1. InSb₃S₆ in Cmc2₁, no. 36, two-dimensional crystal, 2 layers: sX-LDA computed energy gap 1.7 eV
2. SiS in Cmc2₁, no. 36, two-dimensional crystal, 4 layers: r2SCAN+D3(BJ) (remark: doubtful: the cells may differ in a second way, such as a distortion that only some of them made, so their differences needn't come from the stated change) electron affinity 4.7 eV
3. K2FeCuC6N6 in P-1, neutral N vacancy (site 3 of 3), 32-atom cell: DD-RSH-CAM total magnetic moment per cell 1 μB, maximum spin magnetic moment on a single atom 0.874 μB
4. Mg₂Ir₂Ga in P4/mbm, no. 127, neutral Ga vacancy (V_Ga), 40-atom cell, from the pure elements: GGA-PBEsol (remark: doubtful) E_f 3.8 eV
5. PtNiF2 in R-3m, (11-20) surface, 4.2 Å film: HSE06 magnetic moment 0.6 μ_B/atom
6. ScSbSe₂Te, neutral Te vacancy (V_Te) (next to 3 Sb) in a sheet, 30-atom cell: r²SCAN (remark: doubtful) electron affinity 4.5 eV
7. CsO2Cl in Cmcm, (100) surface, 6.5 Å film: r²SCAN surface energy per unit area 0.2 J/m²
8. Sn2Ge3SSe4 in Cm: GGA-PBEsol atomic volume 23 A^3/atom
9. Cd2SnBr6 in C2/m, neutral Sn vacancy, 36-atom cell: r2SCAN+D3(BJ) mean outward displacement of first-shell atoms from the defect site -0.074 Å, largest host-atom relaxation distance 0.410 Å
10. TiTa2Nb2 in C2/m: LDA computed energy gap 0.0 eV
11. CaCu₆O₈ in Fm3̄m, no. 225: PBEsol+DMFT largest local d moment surviving at long times in the paramagnet 0.377 μB, largest instantaneous d-electron local moment 0.881 μB
12. Y2IrNi3Ga4 in P-4m2, neutral Ga-on-Y antisite, 30-atom cell, from the pure elements: AM05 (remark: doubtful: it includes the strain energy of another functional's geometry) E_f 2.9 eV
13. Mn₃Cu₄Ge₂ in P6̄2m, no. 189, (101̄0)-oriented surface, 12.0 Å film: HISS work function Φ 4.2 eV
14. Ti₂NbIn in Fm3̄m, no. 225: r²SCAN DOS within ~0.4 eV of EF 0.912 states/eV per atom
15. high-temperature La₂WO₆, (010)-oriented surface, 8.8 Å film: HISS+SOC computed min. direct gap 5.354 eV
16. Ta4N5 in I4/m, Sb substituting for Ta, 25% Sb: rSCAN DOS within ~0.4 eV of EF 0.234 states/eV per atom
17. Mg₄In₃Ga₂ in C2/m, no. 12, (100)-oriented surface, 9.2 Å film: MS-B86bl (remark: doubtful) DOS within ~0.2 eV of EF 0.481 states/eV per atom
18. Cu₅In in P6̄2m, no. 189, Cd-for-In substitution (Cd_In), 1 in 6: SOGGA11 (remark: doubtful: it includes the strain energy of another functional's geometry) substitution energy 0.2 eV
19. LuScH₂O₂Se₂ in Pm, no. 6: BEEF-vdW (remark: doubtful: it includes the strain energy of another functional's geometry) formation energy referenced to the P21/m phases of LuHOSe and ScHOSe 6.121 meV per atom
20. Sc₃Ta₂NbC₆, (010) slab, about 14 Å thick ({11-20} on the underlying hexagonal axes), with Hf for the outermost Sc: BEEF-vdW work function Φ 4.2 eV
21. RhCu₄Al₅ in P4/m, no. 83, (110)-oriented surface, 9.3 Å film: GGA-PBEsol work function Φ 4.3 eV
22. MgNi in P6₃/mmc, no. 194, neutral Mg antisite on the Ni site (Mg_Ni), 36-atom cell: HISS DOS within ~0.4 eV of EF 0.383 states/eV per atom
23. CsBC₂F₈ in P2₁/m, no. 11, (010)-oriented surface, 11.3 Å film: r²SCAN ionisation energy 7.7 eV
24. InTeS in Cmcm, (100) surface, 7.8 Å film: GGA-PBEsol (remark: doubtful) DOS within ~0.2 eV of EF 0.362 states/eV per atom